According to r2SCAN, harmonic, the magnesium zinc selenide MgZn₇Se₈ in F4̄3m, cubic has a maximum phonon frequency (r2SCAN) of 323 cm⁻¹, a r2SCAN frequency of the softest cell-doubling mode (imaginary shown as negative) of 42 cm⁻¹ and a first phonon bandgap edge ratio f_upper/f_lower from r2SCAN (1 when no gap exists) of 1.274.